DFT results

Crystal, Case, Theory, Remark, Result
TiCl4/m-HfO2(001) (clean surface), "molecular adsorbate, areal density 0.95 nm⁻²", r2SCAN+rVV10, "not checked against measurements; the surface is metastable, as it has a lower form; at best metastable, as a reacted form is lower in r2SCAN+rVV10", "adsorption energy, negative when adsorption is favourable -3.00 eV"
Mo(CO)6 adsorbed on α-cristobalite SiO2(101) with 2.4 –OSi(CH3)3 and 2.4 –OH per nm², "molecular adsorbate, areal density 0.61 nm⁻²", r2SCAN+rVV10, not checked against measurements; one of several forms of this termination, "adsorption energy, negative when adsorption is favourable -0.50 eV"
NO adsorbate on Cu(111), -, rev-vdW-DF2, this method missed its lab check, "surface binding energy of the adsorbate, Eb (negative if bound) -1.25 eV; formation energy taking NH3(g), H2O(g) and H2(g) as reference states 2.97 eV"
CH2CHCHCH2 adsorbed on Mo(110), -, rev-vdW-DF2, this method missed its lab check, "surface binding energy of the adsorbate, Eb (negative if bound) -2.90 eV; formation energy relative to CH4(g) and H2(g) 1.87 eV"
"TiCl4 adsorbed on Ge(100)-(2×1), with one OH and one H on each dimer, and every OH on the same side of the row", "coverage 0.78 per nm², intact", r2SCAN+rVV10, not checked against measurements, "adsorption energy, negative when adsorption is favourable -1.20 eV"
TaCl5 on beta-Si3N4 (0001) having 6.0 OH/nm² plus 6.0 NH/nm², "molecular adsorbate, areal density 0.67 nm⁻²", ωB97M-V//r2SCAN+rVV10, "not checked against measurements; the surface is metastable, as it has a lower form; a bond of the surface opens", "adsorption energy, negative when adsorption is favourable -1.60 eV"
pyridine adsorbed on bare bixbyite In2O3(111), "coverage 0.56 per nm², intact", r2SCAN+rVV10 in VASP, -, "adsorption energy, negative when adsorption is favourable -1.41 eV"
"imidazole adsorbed on bare θ-TaN(0001), ending in Ta", "molecular adsorbate, areal density 1.12 nm⁻²", r2SCAN+rVV10, "this method missed its lab check; the surface is metastable, as it has a lower form", "adsorption energy, negative when adsorption is favourable -3.83 eV"
"HfCl4 adsorbed on hydroxylated anatase TiO2(001), with 4.7 terminal OH per nm²", "coverage 0.78 per nm², intact", r2SCAN+rVV10, not checked against measurements; the real surface's reconstruction is left out, "adsorption energy, negative when adsorption is favourable -1.54 eV"
"Sn(OtBu)4 adsorbed on hydroxylated α-Al2O3(0001), with 15.3 bridging OH per nm²", "molecular adsorbate, areal density 0.73 nm⁻²", HSE06-D3//r2SCAN+rVV10, not checked against measurements, "adsorption energy, negative when adsorption is favourable -1.09 eV"
adsorbed cyclo[CH2CH2CH2CH2CH2] on the Al-terminated θ-CuAl2(001) surface, -, r2SCAN+rVV10//rev-vdW-DF2, the same calculation in rev-vdW-DF2 missed its lab check, "surface binding energy of the adsorbate, Eb (negative if bound) -0.38 eV; formation energy relative to CH4(g) and H2(g) 3.55 eV"
"H2O on a clean silicon (100) surface, p(2×2) reconstruction with asymmetric (buckled) dimers", "molecular adsorbate, areal density 0.85 nm⁻²", RPBE-D3//r2SCAN+rVV10, the same calculation in r2SCAN+rVV10 missed its lab check, "adsorption energy, negative when adsorption is favourable -0.63 eV"